Crystal; Space group; Case; Theory; Result
RbBr2Cl; Cm, monoclinic; -; DFT-HSE06; computed minimum vertical band gap 3.601 eV
Zr2MoGe6; C222, orthorhombic; neutral molybdenum monovacancy, 36 atoms per supercell; SCAN; DOS within ~0.4 eV of EF 0.355 states/eV per atom